Task: estimate the rev-vdW-DF2 result for a bilayer of GaSe-type Ga2SSe (S-Ga-Ga-Se from the bottom) on HfS2 in AbC BccB stacking (stacking written from the bottom layer up, anion sites capitalized, lattice mismatch fully accommodated by strain) (remark: not checked against measurements; sensitive to the choice of valence shells).
Answer: energy relative to AbC AbbA stacking 15.26 meV per unit cell and interlayer distance between facing atomic planes 3.119 Å